Q: What does PET-OMAD-S (machine-learned potential) give for Ag1 Al3 Au2 Ca3 (P6̄2m)?
A: The bulk modulus B0 is 66 GPa.

Task: estimate the PET-OMAD-S (machine-learned potential) result for As3 Nb4 P3 Ta2 (Cm) (remark: without LO-TO splitting).
Answer: maximum zone-center phonon frequency (no LO-TO splitting) 395 1/cm